DFT results

- K2Cu2ThS4 (C2/m): r2SCAN ΔE_f -1.43 eV atom⁻¹
- TiV7O12 (P1, no. 1): r2SCAN+U and HSE06 (remark: signs depend on the cell's orientation) d11 coefficient 1.6 pC/N, d12 coefficient -1.8 pC/N, d13 coefficient 0.8 pC/N, d14 coefficient -1.0 pC/N, d15 coefficient 2.9 pC/N, d16 coefficient -5.1 pC/N
- La3AgSiSe7 (P6_3, no. 173): r2SCAN rms displacement of Ag along c at 298 K 0.158 Å, rms thermal displacement of Ag atoms normal to the c axis at 298 K 0.105 Å, rms displacement of La along c at 298 K 0.093 Å, rms thermal displacement of La atoms normal to the c axis at 298 K 0.094 Å, rms displacement of Si along c at 298 K 0.082 Å, rms thermal displacement of Si atoms normal to the c axis at 298 K 0.094 Å
- HgBeS2 (Cm, no. 8): r2SCAN (remark: signs depend on the cell's orientation) frequency-doubling coefficient d33 29.9 pm/V, frequency-doubling coefficient d11 27.4 pm/V, frequency-doubling coefficient d13 -18.9 pm/V, frequency-doubling coefficient d31 13.7 pm/V, frequency-doubling coefficient d12 -12.9 pm/V, frequency-doubling coefficient d32 -12.2 pm/V